DFT results

Compound  Space group  Case  Theory  Result
Pt2CuZn(101) surface  I4/mmm, tetragonal  top layer half a plane of Pt, then Zn and, on the other side, top layer half a plane of Pt, then Cu  r2SCAN  avg. surface energy γ_s 2.03 J/m^2; isotropic part of the mean tensile surface stress 1.8 N/m
Be2GeSiN4(102) surface  I-4, tetragonal  top layer Be2GeSiN4, then Be2GeSiN4  r2SCAN  avg. surface energy γ_s 2.64 J/m^2; E − E_VBM of occupied surface states 1.32 eV; bulk CBM minus lowest unoccupied surface-state energy 1.42 eV; isotropic part of the mean tensile surface stress -0.4 N/m
CuGaSeS(11-1) surface  Cc, monoclinic  top layer S, then Ga and, on the other side, top layer Cu, then S and Cu  r2SCAN  avg. surface energy γ_s 0.54 J/m^2; isotropic part of the mean tensile surface stress -0.3 N/m
Fe7Co  Immm  (013) surface, ending in Fe over Fe, Fe and Co and, on the other side, ending in Fe over Fe, Fe, Fe and Co  r2SCAN  avg. surface energy γ_s 2.57 J/m^2; isotropic part of the mean tensile surface stress 2.1 N/m